Calculated properties

compound & symmetry & method & remark & net moment [μB per atom] \\
\hline
Sc23GeSe24S24 & No. 1 & r2SCAN meta-GGA & - & 0.00 \\
Rb3Mg3H2Br7 & No. 63 & r2SCAN+rVV10 & - & 0.00 \\
Hf-Rh-Al compound Hf6Rh7Al16 & No. 225 & r2SCAN meta-GGA & - & 0.00 \\
MgSiAs2 & Pmc21 & r2SCAN meta-GGA & - & 0.00 \\
CoNi3Al4 & Im-3m & r2SCAN meta-GGA & - & 0.19 \\
thortveitite-type In2Si2O7 & - & r2SCAN+rVV10 & - & 0.00 \\
palladium sulfide Pd13S4 & No. 111 & r2SCAN meta-GGA & - & 0.00 \\
Mg7Co2O9 & Fm-3m & r2SCAN+U & - & 0.00 \\
hafnium molybdenum cobalt silicide HfMoCo2Si2 & No. 11 & r2SCAN+rVV10 & the magnetic order is undecided & 0.00 \\
LiSi2BO6 & No. 5 & r2SCAN meta-GGA & - & 0.00 \\
copper iron oxide CuFe3O6 & No. 146 & r2SCAN+U & - & 0.30 \\
MnRuOsSn & F-43m & r2SCAN meta-GGA & - & 0.00 \\
zircon-type LuVO4 & - & r2SCAN meta-GGA & - & 0.00 \\
Pd2AgH & Cmcm & r2SCAN meta-GGA & - & 0.00 \\
barium thorium phosphide BaThP2 & No. 166 & HSE06 hybrid DFT & - & 0.00 \\
CrGeO5 & No. 85 & r2SCAN+rVV10 & - & 0.00 \\
lanthanum carbide La2C & No. 166 & r2SCAN+rVV10 & - & 0.00 \\
ytterbium molybdenum oxide Yb2Mo3O12 & No. 113 & r2SCAN meta-GGA & the magnetic order is undecided & 0.12 \\
Pd-Bi compound PdBi & No. 194 & r2SCAN meta-GGA & - & 0.00 \\
Li2O & P42/mnm & r2SCAN meta-GGA & - & 0.00 \\
CsThIr4Si4 & P4/mmm & r2SCAN meta-GGA & - & 0.00 \\
O3-NaTiO2 & - & DFT-LDA & - & 0.00 \\
NaLiC2O4 & P-1 & r2SCAN+rVV10 & - & 0.00 \\
Li31MnO8SeCl15 & Cm & r2SCAN meta-GGA & - & 0.00 \\